DFT results

DD-PBE0 on HSE06 geometries predicts that a vanadium-on-Si substitution in sinoite (disilicon dinitride oxide) (spin-1/2 center with charge 0 and roughly C1 symmetry) has a net unpaired spin on all nitrogen atoms combined of -0.01 electrons, a net unpaired spin on all oxygen atoms combined of 0.01 electrons, a net unpaired spin on all silicon atoms combined of 0.03 electrons and a net unpaired spin on all vanadium atoms combined of 0.97 electrons.
PBEsol on HSE06 geometries predicts that Tc_Si in β-silicon nitride (spin-1/2 center with charge -2 and roughly C1 symmetry) has a net unpaired spin on all nitrogen atoms combined of 0.25 electrons, a net unpaired spin on all silicon atoms combined of 0.09 electrons and a net unpaired spin on all technetium atoms combined of 0.66 electrons.